Computed values

At the r²SCAN-L level, Mo replacing Ta (Mo_{Ta}) in TaNb2W5 (space group I4/mmm, tetragonal) (1 out of 4) shows a near-Fermi-level density of states (DOS, window half-width ≈ 0.4 eV) of 0.511 states/eV per atom.
At the AM05 level, As replacing Au (As_{Au}) in A15 Ta3Au (1 out of 8) shows a near-Fermi-level density of states (DOS, window half-width ≈ 0.4 eV) of 1.034 states/eV per atom.
At the MS0 level, Mg2HfZrRh2Ga2 (space group P-4m2, tetragonal) shows a near-Fermi-level density of states (DOS, window half-width ≈ 0.4 eV) of 0.428 states/eV per atom and an energy of mixing ΔE_mix (reference states: MgHfRhGa and MgZrRhGa, both in space group F-43m) of -2.680 meV per atom.
According to r²SCAN-L, Sr2Au3Al6 (space group P31m, trigonal) has a near-Fermi-level density of states (DOS, window half-width ≈ 0.4 eV) of 0.415 states/eV per atom.
According to hybrid DFT (HSE06), Ge substituting for Si (4-fold site) in Sr2Cu4ZnSi3 (space group C222) (1 in 9) has a near-Fermi-level density of states (DOS, window half-width ≈ 0.4 eV) of 0.318 states/eV per atom.
At the DFT-LDA level, La replacing Y (La_{Y}) in YAlGe (space group I4/mmm, tetragonal) (1 out of 10) shows a near-Fermi-level density of states (DOS, window half-width ≈ 0.4 eV) of 0.454 states/eV per atom.
At the DFT (PBEsol) level, a neutral Ti-on-Pd antisite defect (Ti_{Pd}) in TiPdAl (space group P63/mmc, hexagonal) (supercell of 36 atoms) shows a near-Fermi-level density of states (DOS, window half-width ≈ 0.4 eV) of 0.684 states/eV per atom.
According to SCAN, Ta2CN (space group P-3m1, trigonal) has a near-Fermi-level density of states (DOS, window half-width ≈ 0.4 eV) of 0.418 states/eV per atom.
According to hybrid DFT (HSE06), NbWNi2Ge2 (space group Pmn21) has a near-Fermi-level density of states (DOS, window half-width ≈ 0.4 eV) of 0.325 states/eV per atom and an energy of mixing ΔE_mix (reference states: NbNiGe and WNiGe, both in space group Pnma) of -14.71 meV per atom.
At the DFT (PBEsol) level, Pd replacing Ni (Pd_{Ni}) in NiSnSb (space group Pmn21, orthorhombic) (1 out of 8) shows a near-Fermi-level density of states (DOS, window half-width ≈ 0.4 eV) of 0.364 states/eV per atom.
According to HISS, FeMoCo16 (space group C2/m, monoclinic) (remark: doubtful: the cells may be in different spin or electronic states, so their differences needn't come from the stated change) has a near-Fermi-level density of states (DOS, window half-width ≈ 0.4 eV) of 0.217 states/eV per atom, a spin polarisation near the Fermi level of 21.86 % and a largest on-site spin moment of 3.263 Bohr magnetons.
At the r²SCAN+SOC level, a neutral vacancy on the Nb sublattice (V_{Nb}) (site 5 of 5) in Nb12PtSn3 (space group Pmmm, orthorhombic) (supercell of 32 atoms) shows a near-Fermi-level density of states (DOS, window half-width ≈ 0.4 eV) of 0.928 states/eV per atom.
According to optB86b-vdW, Ta replacing W (Ta_{W}) in WTi2SiC4 (space group P3m1, trigonal) (1 out of 4) has a near-Fermi-level density of states (DOS, window half-width ≈ 0.4 eV) of 0.281 states/eV per atom.
At the r²SCAN+SOC level, Ba2MgZn3Si4 (space group P-4m2) shows a near-Fermi-level density of states (DOS, window half-width ≈ 0.4 eV) of 0.228 states/eV per atom.
According to vdW-DF2, TiNbCo4Al2 (space group P-4m2, tetragonal) has a near-Fermi-level density of states (DOS, window half-width ≈ 0.4 eV) of 0.871 states/eV per atom.
According to mBEEF, a neutral Ga vacancy (next to 2 N) in Ga4Al4N5As3 (space group Cm) (32-atom cell) has a near-Fermi-level density of states (DOS, window half-width ≈ 0.4 eV) of 0.146 states/eV per atom.
According to DFT (PBEsol), PdAu2Cu4Sn5 (space group P3m1, trigonal) has a near-Fermi-level density of states (DOS, window half-width ≈ 0.4 eV) of 0.409 states/eV per atom.
At the hybrid DFT (HSE06) level, C replacing N (C_{N}) (site 4 of 4) in TiMo7N8 (space group P-6m2, hexagonal) (doped with 12.5% carbon) shows a near-Fermi-level density of states (DOS, window half-width ≈ 0.4 eV) of 0.355 states/eV per atom.
At the DFT-LDA level, Ge replacing Sn (Ge_{Sn}) in Sc5Sn3 (space group P63/mcm, hexagonal) (doped with 16.7% germanium) shows a near-Fermi-level density of states (DOS, window half-width ≈ 0.4 eV) of 0.787 states/eV per atom.
According to DFT (r2SCAN), Cd replacing Mg (Cd_{Mg}) (next to 4 Mg and 4 Zr) in Mg2ZrRh (space group F-43m, cubic) (1 out of 16) has a near-Fermi-level density of states (DOS, window half-width ≈ 0.4 eV) of 0.791 states/eV per atom.
According to HISS, Cl replacing S (Cl_{S}) (4-fold site) in Zr5S8 (space group R-3m, rhombohedral) (1 out of 32) (remark: doubtful: the cells may differ in a second way, such as a distortion that only some of them made, so their differences needn't come from the stated change) has a near-Fermi-level density of states (DOS, window half-width ≈ 0.4 eV) of 0.146 states/eV per atom.
At the hybrid DFT (HSE06) level, a neutral H interstitial (H_{i}) in Si11C3 (space group Cm, monoclinic) (supercell of 42 atoms) shows a near-Fermi-level density of states (DOS, window half-width ≈ 0.4 eV) of 0.085 states/eV per atom.
According to SCAN+rVV10, ZrTaAu8 (space group Cmmm, orthorhombic) has a near-Fermi-level density of states (DOS, window half-width ≈ 0.4 eV) of 0.468 states/eV per atom.
At the DFT (PBEsol) level, Te replacing P (Te_{P}) (9-fold site) in Pd2P (space group Cmc21, orthorhombic) (doped with 12.5% tellurium) shows a near-Fermi-level density of states (DOS, window half-width ≈ 0.4 eV) of 0.338 states/eV per atom.